First-principles data

thermal ALD of Mo3Si on Si-terminated Mo3Si(110) from Mo(PF3)6, then Si2Cl6, then H2, doses: 10 Pa for 2 s then 100 Pa for 10 s then 100 Pa for 10 s, with 5 s purges by a mean-field microkinetic model on rev-vdW-DF2 (worse than guessing on published processes) (remark: this model missed its lab check; no growth of Mo3Si; that may be false, as this functional puts deposition too far uphill) → net Mo growth per cycle (400 °C) 0.00 atoms/nm², net Si growth per cycle (400 °C) 0.00 atoms/nm²
ZrO2, o-phase, Pbca, antipolar, clamped to the polar phase's (001) plane at -3% biaxial strain, in its own lowest orientation by HSE06 on r2SCAN+rVV10 geometries (remark: not checked against measurements) → highest filled level relative to the polar Pca21 film's (aligned at the anions) -0.21 eV, lowest empty level relative to the polar Pca21 film's (aligned at the anions) -0.19 eV